At the optB86b-vdW level, a (10-10) film of Ca2Ag (about 7 Å thick, with Sr for the outermost Ca) shows a density of states within about 0.2 eV of the Fermi level of 0.900 states/eV per atom. At the r2SCAN level, the (110) surface of SrCaAg2 (P4/mmm) (10.6 Å film) shows a density of states within about 0.2 eV of the Fermi level of 0.707 states/eV per atom. According to vdW-DF-C09, the (110) face of CaYAuAg intermetallic (F4̄3m) (t_film = 7.6 Å) (remark: doubtful) has a density of states within about 0.2 eV of the Fermi level of 0.755 states/eV per atom. At the HSEsol level, the (010) surface of UReB4 (Cmmm) (13.9 Å film) shows a density of states within about 0.2 eV of the Fermi level of 0.340 states/eV per atom. According to LDA, the (001) surface of Fe3Co2 (I4/mmm) (7.0 Å film) has a density of states within about 0.2 eV of the Fermi level of 1.444 states/eV per atom, a spin polarisation near the Fermi level of -75.03 % and a largest spin moment on one atom of 2.817 μB. According to r2SCAN+SOC, Ge1 Hf4 N2 P1 (P6̄m2) has a density of states within about 0.2 eV of the Fermi level of 0.258 states/eV per atom. According to r2SCAN, the (001) surface of Rh4Co (C2/m) (11.2 Å film) has a density of states within about 0.2 eV of the Fermi level of 1.393 states/eV per atom, a spin polarisation near the Fermi level of 3.06 % and a largest spin moment on one atom of 2.127 μB. According to LDA, TaCoAl₂ intermetallic (P4/mmm) has a density of states within about 0.2 eV of the Fermi level of 0.478 states/eV per atom and a mean Fermi velocity of 3.226 10⁵ m/s. At the SOGGA level, the (100) surface of BaZn2Bi2 (I4/mmm) (7.5 Å film) (remark: doubtful) shows a density of states within about 0.2 eV of the Fermi level of 0.331 states/eV per atom. At the vdW-DF level, the (101̄0) face of Y₃PtPd₂In₃ intermetallic (P6̄2m) (t_film = 19.7 Å) (remark: doubtful) shows a density of states within about 0.2 eV of the Fermi level of 0.721 states/eV per atom. According to HSE03, the (101) face of thorium iron germanide (ThFe₂Ge₂) (I4/mmm) (t_film = 11.3 Å) has a density of states within about 0.2 eV of the Fermi level of 0.350 states/eV per atom, a spin polarisation near the Fermi level of 2.00 % and a largest spin moment on one atom of 2.912 μB. At the r2SCAN level, Ba₃Au₄Cu₂ intermetallic (C2/m) shows a density of states within about 0.2 eV of the Fermi level of 0.368 states/eV per atom. At the v2-sregTM level, PtZn₃ intermetallic (I4/mmm) shows a density of states within about 0.2 eV of the Fermi level of 0.231 states/eV per atom and a mean Fermi velocity of 9.799 10⁵ m/s. According to r2SCAN+rVV10, the (101) surface of CoSn2 (I4/mcm) (10.2 Å film) has a density of states within about 0.2 eV of the Fermi level of 0.670 states/eV per atom. At the LDA (VWN) level, Y₃IrAu₂In₃ intermetallic (P6̄2m) shows a density of states within about 0.2 eV of the Fermi level of 0.703 states/eV per atom. According to rMGGAC, a (10-10) film of Y3Pt2AuZn3 (about 13 Å thick, with La for the outermost Y) has a density of states within about 0.2 eV of the Fermi level of 0.713 states/eV per atom. According to HSE06, the (110) surface of PtPd3Au2 (P4/mmm) (11.9 Å film) has a density of states within about 0.2 eV of the Fermi level of 0.698 states/eV per atom. According to HSE06, the (11-20) surface of Ba2Pt2Al (R-3m) (8.7 Å film) has a density of states within about 0.2 eV of the Fermi level of 0.605 states/eV per atom. According to r2SCAN, the (100) face of In₃Sn intermetallic (I4/mmm) (t_film = 4.7 Å) (remark: doubtful) has a density of states within about 0.2 eV of the Fermi level of 0.475 states/eV per atom. At the BLYP level, the (010) face of palladium nickel germanide (PdNi₂Ge₂) (Pm) (t_film = 9.2 Å) shows a density of states within about 0.2 eV of the Fermi level of 0.561 states/eV per atom. At the OFR2 level, Se1 Te1 Zr1 (P2₁/m) shows a density of states within about 0.2 eV of the Fermi level of 0.115 states/eV per atom. At the HSE06 level, gold indium antimonide (AuInSb) (P3m1) shows a density of states within about 0.2 eV of the Fermi level of 0.466 states/eV per atom and a mean Fermi velocity of 11.04 10⁵ m/s. According to r2SCAN+D3(BJ), the (10-10) surface of PdAg3 (P63/mmc) (9.8 Å film) (remark: doubtful) has a density of states within about 0.2 eV of the Fermi level of 0.319 states/eV per atom. According to PBEsol, the (11-20) surface of Pt2Te (P63/mmc) (7.8 Å film) has a density of states within about 0.2 eV of the Fermi level of 0.577 states/eV per atom.